Simulation summary

HSE06 ΔSCF on r2SCAN+rVV10 geometries run on bare m-HfO2(-111) surface, C atom (in C6H16NSi; bonded to 3 H and C; one of 4 alike) of reacted SiH3(NiPr2) (split into C6H16NSi (on O) and H (on Hf)), surface coverage 0.76 nm⁻² (remark: not checked against measurements; other products may be lower) finished: core-level C 1s binding-energy shift (relative to C bonded to 3 H and C in gaseous SiH3(NiPr2)) = -0.14 eV
PBEsol ΔSCF on r2SCAN+rVV10 geometries run on silanol-terminated SiO2 (α-cristobalite, (101) face) with 4.9 single ≡Si–OH sites per nm², C atom (in a molecule with no bond to the surface; bonded to H and 2 C; one of 5 alike) of intact adsorbed aniline, surface coverage 0.61 nm⁻² (remark: not checked against measurements) finished: core-level C 1s binding-energy shift (relative to C bonded to H and 2 C in gaseous aniline, 1.39 and 1.39 Å from its heavy neighbours) = 0.11 eV
HSE06 ΔSCF on r2SCAN+rVV10 geometries run on amorphous Al2O3 bearing 7.2 OH groups per square nanometer, C atom (bonded to 2 H, C and S) of intact adsorbed EtSH, surface coverage 0.90 nm⁻² (remark: not checked against measurements; one small patch, and a learned potential made the glass; the surface is metastable, as it has a lower form) finished: core-level C 1s binding-energy shift (relative to C bonded to 2 H, C and S in gaseous EtSH) = -0.22 eV
RPBE ΔSCF on r2SCAN+rVV10 geometries run on (2×2)-O_hcp/Ru(0001) at θ_O = 0.25, C atom (bonded to 3 H and Si; one of 3 alike) of intact adsorbed SiHMe3, surface coverage 0.99 nm⁻² (remark: not checked against measurements; at best metastable, as a reacted form is lower) finished: core-level C 1s binding-energy shift (relative to C bonded to 3 H and Si in gaseous SiHMe3, after adding the adsorbate-free surface's work function) = -0.67 eV
r2SCAN ΔSCF on r2SCAN+rVV10 geometries run on H–Si(110) (one Si–H bond per top-layer atom), C atom (in C5H9O2; bonded to H, O and 2 C) of reacted acetylacetone (enol) (turned into C5H9O2 (with H from the slab, on Si)), surface coverage 0.80 nm⁻² (remark: not checked against measurements; other products may be lower) finished: core-level C 1s binding-energy shift (relative to C bonded to O and 2 C in gaseous Hacac, 1.25, 1.43 and 1.50 Å from its heavy neighbours) = -1.75 eV, initial-state part of the C 1s shift (relative to C bonded to O and 2 C in gaseous Hacac, 1.25, 1.43 and 1.50 Å from its heavy neighbours) = -0.28 eV, final-state (screening) part of the C 1s shift (relative to C bonded to O and 2 C in gaseous Hacac, 1.25, 1.43 and 1.50 Å from its heavy neighbours) = -1.47 eV
RPBE ΔSCF on r2SCAN+rVV10 geometries run on Ir(111)-(2×2)-O (θ = 1/4, fcc sites), C atom (in C9H15Pt; bonded to 3 H and Pt; 4.0 Å above the adsorbate-free surface's top heavy atom; one of 2 alike) of the adsorbed product of the step Pt(MeCp)Me3 → C9H15Pt* + H* (Pt(MeCp)Me3 dissociates at a C-H bond of the ring's methyl), surface coverage 0.98 nm⁻² (remark: not checked against measurements; the product may have lower forms; a charge-transfer final state, so the main line may lie higher) finished: core-level C 1s binding-energy shift (relative to C bonded to 3 H and Pt in gaseous Pt(MeCp)Me3, after adding the adsorbate-free surface's work function) = 0.17 eV
PBEsol ΔSCF on r2SCAN+rVV10 geometries run on Mo(110)-(2×1)-O (θ = 1/2, 3-fold hollow sites), C atom (bonded to H and 2 N) of intact adsorbed imidazole, surface coverage 0.89 nm⁻² (remark: not checked against measurements; at best metastable, as a reacted form is lower) finished: core-level C 1s binding-energy shift (relative to C bonded to H and 2 N in gaseous imidazole, after adding the adsorbate-free surface's work function) = -0.55 eV